DFT results

r²SCAN+rVV10 gives a surface N atom (bonded to 5 Ti, and to Hf of the adsorbate; 0.1 Å above the adsorbate-free surface's top heavy atom) beside intact adsorbed Hf(NMe2)4 on pristine TiN(100) (coverage 0.86 per nm²) a smallest bond length d(N–Ti) of 2.16 Å, a longest N-Ti bond distance of 2.21 Å and a nitrogen–hafnium bond distance to the adsorbate of 2.29 Å.